Calculated properties

At the rev-vdW-DF2 level, the reaction Ru(Me-amd)2(CO)2* + O* → Ru(Me-amd)2(CO)* + CO2* on Ru(10-11) (Me-amd: N,N'-dimethylacetamidinate) (remark: this method missed its lab check; only an estimate, as no saddle converged) shows an energy barrier measured from the isolated adsorbed reactants of 1.68 eV.
At the scalar-relativistic r2SCAN level, an isolated pair of neutral Mg and Pt atoms (lowest electronic state found, head-on collision, by centre-of-mass energy) (remark: not checked against measurements) shows a classical turning point at 300 eV of 0.782 Å, a classical turning point at 1000 eV of 0.552 Å and a classical turning point at 3000 eV of 0.3825 Å.